magnesium manganese zirconium oxide (MgMnZr₂O₆) (space group R3, #146) | r2SCAN | rigidity modulus 80 GPa | tensile modulus 207 GPa
(105) ThCr2Si2-type Co₂LaP₂ surface | r2SCAN | work function 3.1 eV
intermetallic Rh₂In₅ (space group P6₃/mmc, #194) | rev-vdW-DF2 | total magnetic moment per atom 0.0 μB/atom
α-Cu₃O₈V₂ (space group P-1, #2) | Boltzmann equation in the hybrid HSE06 (remark: without scattering by spins) | lattice thermal conductivity anisotropy ratio κ_max/κ_min at room temperature (BTE, HSE06) 5.26 | lowest principal lattice thermal conductivity (LTC) at room temperature from an HSE06 phonon BTE calculation 2.10 W m⁻¹ K⁻¹ | orientation-averaged phonon thermal conductivity at room temperature calculated with the HSE06 hybrid functional 6.57 W m⁻¹ K⁻¹
intermetallic Au₃Al (space group Pmmn, #59) | r2SCAN | rigidity modulus 20 GPa | tensile modulus 57 GPa
intermetallic ZrAuCd (space group P6₃/mmc, #194) | r2SCAN | ρ 11.17 g/cc | E_compound − E_competing phases -47 meV atom⁻¹ | crystal binding energy relative to isolated atoms 3.85 eV/atom | density of states at the Fermi level 0.49 per eV per atom
copper tungsten selenide (Cu₂WSe₄) (space group I-42m, #121) | phonons at Γ and the response to a field (r2SCAN+rVV10) | AMSET input static dielectric constant ε_0 7.6 | effective polar phonon energy 26 meV
barium ruthenium oxide (Ba₃Ru₂O₉) (space group R-3m, #166) | r2SCAN | ρ 6.53 g/cc | E_compound − E_competing phases 16 meV atom⁻¹ | crystal binding energy relative to isolated atoms 5.17 eV/atom | density of states at the Fermi level 0.48 per eV per atom
zinc beryllium sulfide (ZnBe₂S₃) (space group Fdd2, #43) | HSE06 | calculated min. direct gap 4.08 eV
Ga2AlTe3 (space group C2/m) | r2SCAN+rVV10 | r2SCAN phonon thermal conductivity in the a direction at room temperature from Boltzmann transport theory 1.98 W m⁻¹ K⁻¹ | phonon thermal conductivity along b at room temperature from r²SCAN Boltzmann transport calculations 10.42 W m⁻¹ K⁻¹ | c-axis lattice thermal conductivity at room temperature from the Boltzmann transport equation with r2SCAN 2.54 W m⁻¹ K⁻¹ | r2SCAN BTE mean free path Λ_50 at 50% thermal conductivity accumulation at room temperature 59.8 nm | four-phonon contribution to the total scattering rate of heat-carrying phonons at room temperature (BTE, r2SCAN) 8.3 % | max. principal κ_L (300 K, BTE, r2SCAN) 10.42 W m⁻¹ K⁻¹
zinc beryllium telluride (Zn₃BeTe₄) (space group I-42m, #121) | HSE06 | calculated electronic band gap 2.7 eV
intermetallic Mn₂Fe₇ (space group P-3m1, #164) | r2SCAN+DMFT at 600 K with a fixed double counting, paramagnetic, with an assumed rate for phonons | DMFT resistivity at 600 K 85 μΩ·cm | paramagnetic DMFT Seebeck coefficient at 600 K -1 μV/K
Co₂CuO₈P₂ (space group P-1, #2) | HSE06 (remark: without scattering by spins) | a-axis lattice thermal conductivity at room temperature (BTE, HSE06) 10.40 W m⁻¹ K⁻¹ | bb component of the lattice thermal conductivity tensor at room temperature (BTE with HSE06 force constants) 9.47 W m⁻¹ K⁻¹ | BTE-predicted c-direction phonon thermal conductivity κ_ph at room temperature in HSE06 7.32 W m⁻¹ K⁻¹ | mean phonon thermal conductivity κ_ph at room temperature for isotopically pure material (Boltzmann transport, HSE06) 8.95 W m⁻¹ K⁻¹ | largest eigenvalue of the κ_l tensor at room temperature (HSE06 + BTE) 10.71 W m⁻¹ K⁻¹
Re2C (space group R3m), spin-orbit: if heavy | the Boltzmann equation for a metal (r2SCAN, scaled by Ziman's formula, with PBEsol's spin-orbit correction) | phonon contribution to the electrical resistivity at 77 K (Ziman formula) 2.32 μΩ·cm
spinel CoCr₂O₄, temperature: 300 | Boltzmann equation in PET-OMat, on a structure that the potential relaxed and DFT didn't (remark: without scattering by spins) | average lattice thermal conductivity at room temperature from the Boltzmann transport equation with a machine-learned potential 42.85 W m⁻¹ K⁻¹ | MLIP-BTE lattice thermal conductivity κ_L in the best-conducting direction at room temperature 42.85 W m⁻¹ K⁻¹ | smallest eigenvalue of κ_lat (ML potential, phonon BTE, T = 300 K) 42.85 W m⁻¹ K⁻¹ | lattice thermal conductivity anisotropy ratio κ_max/κ_min at room temperature (BTE, machine-learned potential) 1.00 | mean phonon thermal conductivity κ_ph at room temperature for isotopically pure material (Boltzmann transport, machine-learned force field) 43.22 W m⁻¹ K⁻¹ | 300 K lattice thermal conductivity (LTC) along a from the Peierls–Boltzmann equation using a machine-learned potential 42.85 W m⁻¹ K⁻¹
MgZn2S3 (space group Cc) | r2SCAN | volume per atom 21 Å³/atom
intermetallic Na₂Mg₅In₃ (space group I4/mmm, #139) | r2SCAN+rVV10 | total magnetic moment per atom 0.0 μB/atom
beta-MgMoO₄ | HSE06 (remark: without LO-TO splitting) | top zone-centre optical mode 1018 cm-1
magnesium vanadium oxide (Mg₄VO₅) (space group I4/m, #87) | r2SCAN+U, with HSE06's ε∞ | maximum phonon frequency ω_max at Γ (with NAC) 705 cm-1 | maximum principal refractive index n_max 1.85
lead zirconium oxide (PbZrO₄) (space group P2/c, #13), temperature: 300 | Boltzmann equation in r2SCAN | lattice thermal conductivity (κ_xx + κ_yy + κ_zz)/3 at room temperature in r2SCAN 9 W m⁻¹ K⁻¹ | smallest principal value of the lattice thermal conductivity tensor at room temperature from the Boltzmann transport equation with r²SCAN 6.89 W m⁻¹ K⁻¹ | κ_ph anisotropy ratio (max/min, 300 K, r2SCAN-BTE) 1.54 | ⟨Γ/ω⟩ (phonon BTE, r2SCAN, 300 K) 1.74 % | r2SCAN BTE coherent share of κ_lat at room temperature 4.07 %
rubidium yttrium telluride (RbYTe₂) (space group P6₃/mmc, #194) | r2SCAN | bulk modulus B 30 GPa
Na3In2Sn (space group P21/m) | r2SCAN | total magnetic moment per atom 0.0 μB/atom
(221) AuCu3-type Sn₃Yb surface | r2SCAN | work function 3.8 eV
rocksalt-derived Mg₂N₃Nb (space group C2/m, #12) | HSEsol | calculated min. direct gap 2.20 eV | ρ 5.00 g/cc | E_compound − E_competing phases -122 meV atom⁻¹
high-temperature GeSe₂ | r2SCAN+D4 | bulk modulus B 13 GPa
AsMgPSn (space group I2₁2₁2₁, #24) | derived from AMSET without the carriers' screening of phonons (r2SCAN's bands fitted to HSE06's, with spin-orbit coupling), and from the phonons' Boltzmann equation (r2SCAN+rVV10) | maximum n-type thermoelectric figure of merit at 600 K (κ_L scaled from 300 K) 0.074
cesium copper titanium selenide (CsCu₃TiSe₄) (space group P2₁/m, #11) | r2SCAN | volume per atom 25 Å³/atom
ordered Hf₀.₅Zr₀.₅N (space group P4/mmm, #123) | the Boltzmann equation for a metal (r2SCAN, scaled by Ziman's formula, with PBEsol's spin-orbit correction) | r2SCAN Ziman electron-phonon resistivity at 77 K, SOC-corrected where applicable 1.79 μΩ·cm
CuO₁₂P₃V₂ (space group C2, #5) | r2SCAN+U (remark: with a line 96% as strong at 936 cm⁻¹) | ν (strongest IR line) 974 cm-1
intermetallic BaCd (space group Pm-3m, #221), spin-orbit: if heavy | r2SCAN | phonon contribution to the resistivity at room temperature along the best-conducting axis 26.56 μΩ·cm | ρ_max/ρ_min over crystal directions 1.00 | r2SCAN Ziman electron-phonon resistivity at 77 K, SOC-corrected where applicable 6.20 μΩ·cm | (1/ρ)(dρ/dT) of the phonon-limited resistivity at room temperature in r2SCAN with any SOC correction 0.338 % per K | τ_Drude (300 K, r2SCAN, SOC-corrected where applicable) 8.7 fs | ω_p (r2SCAN + SOC correction, if any) 4.60 eV
lithium lanthanum manganese oxide (LiLa₃MnO₇) (space group P2₁/m, #11), (011)-oriented surface | r2SCAN | surface formation energy 1.0 J/m2
Mg2ZnO3 (space group Immm) | r2SCAN+rVV10 | total magnetic moment per atom 0.0 μB/atom